At the DFT-r2SCAN level, orthorhombic KCdPO4 [Cmcm] shows a me*[010] of 0.39 mₑ, an electron effective mass me* along the c direction of 0.44 mₑ and an electron effective mass along [100] of 0.47 mₑ.